Calculations on CuMnAu2O6 (C2/c) with r²SCAN+U yield an EFG Vzz (Au) of -4.68 ×10²¹ V/m², an Au quadrupolar asymmetry parameter ηQ of 0.86, a size of the Au NMR quadrupolar coupling CQ of 61.9 MHz and a highest zero-field quadrupole resonance frequency of the Au nuclei of 34.5 MHz.

With r²SCAN + spin-orbit coupling, we obtain for Cr2RhPt (I-4m2) an orbital moment per Pt atom (M ∥ a) of -0.031 μ_B.

With HSE06 + spin-orbit coupling, we obtain for electron carriers in Cs2(N3)Br (P4/mbm) a maximum S²σ/τ at 300 K of 7.7 ×10¹⁰ W/(m K² s), a maximum S²σ/τ at 600 K of 22 ×10¹⁰ W/(m K² s) and a maximum S²σ/τ at 900 K of 39 ×10¹⁰ W/(m K² s).

Calculations on the 193Ir Mössbauer spectrum of La2IrPtIn4 (Amm2) with r2SCAN yield an Ir Mössbauer ΔEQ of 3.42 mm/s, an EFG Vzz (Ir) of 20.8 ×10²¹ V/m² and an Ir quadrupolar asymmetry parameter ηQ of 0.64.

Calculations on La2CuAlS5 (Cmc21) with r²SCAN + spin-orbit coupling yield an intrinsic a-axis thermopower at 600 K of -511 μV K⁻¹, a b-axis Seebeck coefficient αb (undoped, T = 600 K) of 593 μV K⁻¹ and a c-axis Seebeck coefficient αc (undoped, T = 600 K) of -858 μV K⁻¹.

Calculations on Sc6Pt2C (P21/c) with r2SCAN yield an EFG Vzz (Pt) of 12.3 ×10²¹ V/m² and a Pt quadrupolar asymmetry parameter ηQ of 0.86.

With HSE06, we obtain for interstitial W in 3R-WS2 (R3m) (remark: further charges may be stable) a (2+/+) double donor level above the valence band of 0.42 eV, a (2+/+) double donor level below the conduction band of 1.18 eV, a (+/0) donor level above the valence band of 1.00 eV and a (+/0) donor level below the conduction band of 0.60 eV.

With r2SCAN, we obtain for the Ge_Y–Y_Ge double antisite in CrB-type YGe (charge: 0) a ΔE for site exchange of a nearby atom pair of 4.66 eV.

With r²SCAN with HSE06 band edges, we obtain for Ti at the Nb position (Ti_Nb) in tetragonal dysprosium niobate (growth conditions giving the lowest defect formation energy) (remark: further charges may be stable) a defect formation energy at the valence band maximum (q = -1) of 2.73 eV.

With r2SCAN, we obtain for the 189Os Mössbauer spectrum of PrOs4Sb12 (Im-3) a quadrupole coupling eQV_zz at the Os site of 9.86 mm/s, an EFG Vzz (Os) of 13.8 ×10²¹ V/m² and an Os quadrupolar asymmetry parameter ηQ of 0.00.

With r2SCAN, we obtain for YPt2Si2 (I4/mmm) an EFG Vzz (Pt) of -3.74 ×10²¹ V/m², a Pt quadrupolar asymmetry parameter ηQ of 0.00 and an EFG Vzz (Si) of 0.22 ×10²¹ V/m².

Calculations on CaMg14Cu (Amm2) with r2SCAN yield an average partial charge on magnesium by Bader partitioning of 0.14 e.

With HSE06, we obtain for a P–F defect pair (P_Ge–F_O) in alpha-quartz germanium oxide (P3121) (remark: F_O–P_Ge(0) has rearranged away from the named sites) an association energy for F_O′ + P_Ge^• ⇌ (F_O–P_Ge)^× (positive means attraction) of 0.52 eV.

With r2SCAN, we obtain for the 193Ir Mössbauer spectrum of Hf2IrGe2 (C2/m) an Ir Mössbauer ΔEQ of 2.22 mm/s, an EFG Vzz (Ir) of 12.6 ×10²¹ V/m² and an Ir quadrupolar asymmetry parameter ηQ of 0.95.

With r²SCAN + spin-orbit coupling, we obtain for Ir2CrGa (P4/mmm) a MAE/V of -2.86 MJ/m³ and a magnetocrystalline anisotropy energy of -0.98 meV per magnetic atom.

With r²SCAN with HSE06 band edges, we obtain for Nb at the W position (Nb_W) in ZnWO4 (zinc tungstate) (P2/c) (growth conditions giving the lowest defect formation energy) a defect formation energy at the valence band maximum (q = 0) of 1.96 eV and a defect formation energy at the valence band maximum (q = -1) of 2.81 eV.

With r²SCAN + spin-orbit coupling, we obtain for ScMnC2 (P63/mmc) an orbital contribution to the Mn magnetic moment with spins oriented along the c axis of 0.000 μ_B and an orbital moment per Mn atom (M ∥ a) of 0.004 μ_B.

With r2SCAN, we obtain for Sm11Ni4In9 (Cmmm) an E above hull of 0.0 meV atom⁻¹.

Calculations on Hf on the Ba site (Hf_Ba) in Ba2Hf3O8 (C2/m) with r²SCAN with HSE06 band edges yield a ZPL for capture of a valence-band hole (initial charge state 0) of 4.80 eV, a dFC (hole capture, initial charge state 0) of 0.91 eV, a mean phonon energy of the q → q + 1 hole-capture transition with q = 0 of 46 meV, a classical hole capture barrier from the configuration coordinate diagram (initial charge 0) of 4.17 eV, a peak emission energy Eem for hole capture at charge 0 (if radiative) of 3.89 eV and a luminescence band width at 300 K for capture of a hole by the defect with charge 0 of 0.57 eV.

With r2SCAN, we obtain for Nb2IrSi2 (P4/mbm) a Si quadrupolar asymmetry parameter ηQ of 0.36.

With r²SCAN+rVV10, we obtain for Au (111) on top of SiO2 (0001) (quartz structure) an equilibrium interfacial distance d0 of 3.10 angstrom.

Calculations on BaCuAuP (P4/nmm) with r2SCAN yield an EFG Vzz (Au) of 42.3 ×10²¹ V/m², an Au quadrupolar asymmetry parameter ηQ of 0.00, a size of the Au NMR quadrupolar coupling CQ of 560 MHz and a highest zero-field quadrupole resonance frequency of the Au nuclei of 280 MHz.

Calculations on CoNi5 (P-6m2) with r²SCAN + spin-orbit coupling yield a MAE/V of -0.078 MJ/m³ and a magnetocrystalline anisotropy energy of -0.0052 meV per magnetic atom.

With r²SCAN shifted to the HSE06 gap, we obtain for CsIr(PO4)2 (C2/m) an absorption coefficient at 589 nm from direct transitions of 39 per μm.

With r²SCAN + spin-orbit coupling, we obtain for ScNbCo2 (P4/mmm) a MAE/V of -0.26 MJ/m³ and a magnetocrystalline anisotropy energy of -0.050 meV per magnetic atom.

Calculations on Ba8IrPdPt2 (Cmmm) with r2SCAN yield an EFG Vzz (Pt) of 5.33 ×10²¹ V/m² and a Pt quadrupolar asymmetry parameter ηQ of 1.

Calculations on TaFe2Ir (P4/mmm) with r2SCAN yield an EFG Vzz (Ta) of 2.26 ×10²¹ V/m², a size of the Ta NMR quadrupolar coupling CQ of 173 MHz, a highest zero-field quadrupole resonance frequency of the Ta nuclei of 37.1 MHz and a Fe quadrupolar asymmetry parameter ηQ of 0.09.

With r2SCAN, we obtain for SrGeWO6 (P312) an rms vibrational amplitude of oxygen in the c direction at 298 K of 0.096 angstrom and an rms vibrational amplitude of oxygen in a direction perpendicular to c at 298 K of 0.088 angstrom.

Calculations on Mg2ZnRuO6 (R3) with r2SCAN yield an rms vibrational amplitude of magnesium in the c direction at 298 K of 0.081 angstrom, an rms vibrational amplitude of magnesium in a direction perpendicular to c at 298 K of 0.077 angstrom, an rms vibrational amplitude of zinc in the c direction at 298 K of 0.102 angstrom, an rms vibrational amplitude of zinc in a direction perpendicular to c at 298 K of 0.079 angstrom, an rms vibrational amplitude of ruthenium in the c direction at 298 K of 0.062 angstrom and an rms vibrational amplitude of ruthenium in a direction perpendicular to c at 298 K of 0.061 angstrom.

With r2SCAN, we obtain for MgZr2Pt (P4mm) an EFG Vzz (Pt) of -16.0 ×10²¹ V/m² and a Pt quadrupolar asymmetry parameter ηQ of 0.00.

With r²SCAN+rVV10, we obtain for cubic SiGe (110) on top of pyroxene-type BiGaO3 (001) an interfacial dipole energy of -0.02 eV.

With HSE06 + spin-orbit coupling, we obtain for layered hexagonal MgMoN2 an intrinsic a-axis thermopower at 600 K of -31 μV K⁻¹, an intrinsic a-axis thermopower at 900 K of -29 μV K⁻¹ and a c-axis Seebeck coefficient αc (undoped, T = 600 K) of 1138 μV K⁻¹.